Calculated properties

| formula | space group | theory | result |
|---|---|---|---|
| rhombohedral V₃FeRu₄ | R-3m, rhombohedral | r2SCAN meta-GGA | EFG tensor eigenvalue V_zz for Fe 0.43 ×10²¹ V/m²; quadrupole asymmetry parameter for iron 0.00 |
| triclinic C₈H₅N₄NaO₄ | P-1, triclinic | r2SCAN+rVV10 | E_f -0.4 eV per atom |
| BaC2 | C2/c | r2SCAN meta-GGA | E_g (r2SCAN, no SOC) 2.33 eV |
| monoclinic C₈H₅ClN₂O₂ | P2₁/c, monoclinic | r2SCAN+rVV10 | mean Bader basin volume V_Bader of C 8.9 Å^3; mean Bader basin volume V_Bader of H 4.9 Å^3; mean Bader basin volume V_Bader of O 16.8 Å^3; mean Bader basin volume V_Bader of N 14.3 Å^3; mean Bader basin volume V_Bader of Cl 29.0 Å^3 |
| tetragonal SrMg₂Ir₂ | I4/mmm, tetragonal | r2SCAN meta-GGA | shortest Ir–Ir distance 2.42 Å; shortest Mg–Ir bond length 2.68 Å; shortest Sr–Ir bond length 3.34 Å |
| orthorhombic BaBi₅ | Cmmm, orthorhombic | r2SCAN+rVV10 | Im ε_inter at ħω = 0.5 eV 98; Im ε_inter at ħω = 0.75 eV 67; Im ε_inter at ħω = 1 eV 48; Im ε_inter at ħω = 1.25 eV 40; Im ε_inter at ħω = 1.5 eV 28; Im ε_inter at ħω = 2 eV 27 |
| C14H10Cl4Fe2N8 | P21/c | r2SCAN+rVV10 | mean Bader basin volume V_Bader of Fe 10.7 Å^3; mean Bader basin volume V_Bader of C 9.0 Å^3; mean Bader basin volume V_Bader of N 13.3 Å^3; mean Bader basin volume V_Bader of H 5.1 Å^3; mean Bader basin volume V_Bader of Cl 29.1 Å^3 |
| trigonal SrCd₂As₂ | P-3m1, trigonal | HSE06 hybrid DFT | calculated VBM–CBM gap 0.9 eV |